hydroxylated monoclinic ZrO2(-111) surface (4.5 bridging OH/nm²), intact adsorbed MeCHO, coverage = 0.75/nm2 / r²SCAN on r²SCAN+rVV10 geometries (remark: a bond of the surface opens) / ΔE_vac relative to the adsorbate-free surface: -0.19 eV
alpha-niobium(IV) oxide, interstitial Cu / r2SCAN (remark: the spin is unsure; a lower state may be missing) / number of unpaired electrons (q = +3): 0.0 / number of unpaired electrons (q = +2): 1 / number of unpaired electrons (q = +1): 0.0
bixbyite-structure In2O3(111) fluorinated to 3.4 F per nm², reaction In* + 3 F* + 3 H2O(g) → In vacancy + In(OH)3(g) + 3 HF(g) at a top In atom (originally bonded to 3 O and 3 F), 1.78 nm² slab cell / RPBE//r²SCAN+rVV10 (remark: r2SCAN+rVV10 missed its lab check on which materials etch) / overall reaction energy, normalised to the number of atoms removed: 4.77 eV
clean Co(0001), surface Co atom (bonded to 9 Co, and to I of the adsorbate; 0.1 Å above the adsorbate-free surface's top heavy atom; one of 2 alike) beside intact adsorbed EtI, coverage = 1.19/nm2 / r²SCAN+rVV10 (remark: at best metastable, as a reacted form is lower) / lower end of the Co–Co bond-length range: 2.44 Å / d_max(Co–Co): 2.52 Å / Co–I(ads) bond length: 2.62 Å
reaction Al(N(CH3)2)2(Me-amd)* → Al(N(CH3)2)(Me-amd)* + N(CH3)2* on Al-terminated NiAl(100), Me-amd: N,N'-dimethylacetamidinate / harmonic transition-state theory on rev-vdW-DF2 (remark: this method missed its lab check on barriers; the barrier may be far too high, as the path may not begin at the reactant's lowest pose; no saddle, as the path falls straight to the products) / log₁₀ of the forward rate constant kf (s⁻¹) at 200 °C: 4.9 / log₁₀ of the forward rate constant kf (s⁻¹) at 300 °C: 6.3 / log₁₀ of the forward rate constant kf (s⁻¹) at 400 °C: 7.3 / log10 of the reverse rate coefficient in s⁻¹ per surface site at 300 °C, for unit coverages of the reacting species: 5.2 / log10 of the reactive sticking coefficient at 300 °C: 0.0
amorphous phase of In-Ga-Zn-O with 1:4:1 cation stoichiometry, Ga atom (bonded to 4 O; 3.82 Å from the defect) at an O vacancy (charge 0; the missing O was bonded to 3 Ga; nearest metals Ga at 1.2 Å, Ga at 1.7 Å, Ga at 3.0 Å, Zn at 3.1 Å and Ga at 3.5 Å) / r2SCAN (remark: such values missed their lab check; a learned potential made the glass) / gallium-71 quadrupolar coupling C_Q: 20.6 MHz / asymmetry parameter of the nuclear quadrupole interaction: 0.45
OH on S's site in free-standing monolayer SnS (puckered) / dielectric-dependent range-separated hybrid r²SCAN (remark: one charge is never the lowest in HSE06 (negative U); such values missed their lab check) / ε(+/0) − Ev: 1.94 eV / Ec − ε(+/0): 1.14 eV / ε(+1/0) − E_vac: -3.73 eV / ε(0/-) − Ev: 1.87 eV / Ec − ε(0/-): 1.21 eV / ε(0/-1) − E_vac: -3.80 eV
non-crystalline Ga-Zn oxide of metal composition Ga:Zn = 1:1, O atom (bonded to 2 Ga and 2 Zn at 1.88 to 2.32 Å), defect-free quenched configuration #5 / HSE06 on r²SCAN geometries (remark: such values missed their lab check; a learned potential made the glass; the sign means little, as η is near 1) / ¹⁷O QCC (C_Q): 2.64 MHz
non-crystalline Ga-Zn oxide of metal composition Ga:Zn = 2:1, Ga atom (bonded to 4 O at 1.82 to 1.88 Å) (the lower in coupling of 2 such), defect-free quenched configuration #8 / HSE06 on r²SCAN geometries (remark: such values missed their lab check; a learned potential made the glass) / gallium-71 quadrupolar coupling C_Q: -19.8 MHz
gaseous MgPhCl, name: chloro(phenyl)magnesium / B2GP-PLYP-D3(BJ)//ωB97X-D3(BJ) (remark: not checked against measurements) / vertical ionisation energy (VIE): 9.13 eV / adiabatic ionization energy (rearranged cation): 8.33 eV / vertical first electron affinity: 0.13 eV / adiabatic electron affinity: 0.78 eV / vertical detachment energy of the anion: 1.46 eV
gaseous BMe2(AsH3), name: (arsine)dimethylboron / G0W0@ωB97X-D3(BJ)//ωB97X-D3(BJ) (remark: not checked against measurements) / binding energy of the occupied level numbered 7 from the HOMO, degenerate sets counted once: 13.5 eV / binding energy of the occupied level numbered 8 from the HOMO, degenerate sets counted once: 13.7 eV / binding energy of the occupied level numbered 9 from the HOMO, degenerate sets counted once: 14.1 eV / binding energy of the occupied level numbered 10 from the HOMO, degenerate sets counted once: 14.4 eV / binding energy of the occupied level numbered 11 from the HOMO, degenerate sets counted once: 14.9 eV / binding energy of the occupied level numbered 12 from the HOMO, degenerate sets counted once: 15.4 eV
quartz (silicon dioxide) (P3_221), P-O pair (P_Si–O_i), spin magnetic moments of 1 and 0 μB in charge states 0 and -1, respectively, metastable in charge state -1 / HSE06 / generalised configuration coordinate offset ΔQ between the 0 and -1 charge states: 3.11 amu^½ Å / largest single-atom relaxation between charge states 0 and -1: 0.43 Å
rhodium monosilicide (RhSi) (Pnma), Fe diffusion by exchange with a vacancy, substitutional on the Rh site, paired with a Rh vacancy, b < a < c setting / r2SCAN (remark: not checked against measurements; an upper bound; activation energies built on it missed their lab check) / migration energy along [010]: 2.89 eV / upper estimate of the hopping barrier for two-dimensional migration within the (001) plane: 3.10 eV / upper-bound activation energy for migration in three dimensions: 3.44 eV / highest saddle-point energy for solute jumps, relative to the most stable solute–vacancy pair: 2.50 eV
amorphous Ga-Zn oxide (Ga:Zn = 5:1), H atom (no metal; nearest O at 2.08 and 2.44 Å) with the most spin in its sphere at interstitial H (charge 0; as unbonded H; nearest metals Zn at 2.4 Å, Ga at 2.6 Å, Ga at 2.7 Å, Ga at 2.7 Å and Ga at 2.8 Å) / HSE06 on r²SCAN geometries (remark: a learned potential made the glass; this form is never the stable one in HSE06) / ¹H Fermi contact hyperfine coupling: 1264 MHz / ¹H hyperfine coupling tensor principal component (smallest in magnitude): 1259 MHz / intermediate-magnitude principal value of the ¹H hyperfine tensor: 1265 MHz / largest-magnitude eigenvalue of the ¹H hyperfine matrix: 1267 MHz
magnesia (MgO), Li-Sc pair (Li_Mg–Sc_Mg), charge +1, spin 1/2, about Cs symmetry, nucleus: O with 6 Mg at 2.08 to 2.14 Å, 2.93 Å from the atom with the most spin, mean of 2 alike / HSE06 (remark: HSE06, which gave the structure, may spread the hole too far) / principal component of A(¹⁷O) with the smallest absolute value: 4.94 MHz / ¹⁷O principal hyperfine coupling constant (middle by magnitude): 4.98 MHz / ¹⁷O HFC principal value Aii (greatest in magnitude): -17.3 MHz / A_iso^core(¹⁷O): 6.13 MHz
gaseous GaH(OMe), name: hydrido(methoxo)gallium / binary-encounter-Bethe (BEB) theory on G0W0 levels//ωB97X-D3(BJ) (remark: not checked against measurements) / total electron ionization cross section at 10 eV: 0.208 Å² / total electron ionization cross section at 12 eV: 0.628 Å² / total electron ionization cross section at 15 eV: 1.52 Å² / total electron ionization cross section at 20 eV: 3.35 Å² / total electron ionization cross section at 30 eV: 5.87 Å² / total electron ionization cross section at 50 eV: 8.08 Å²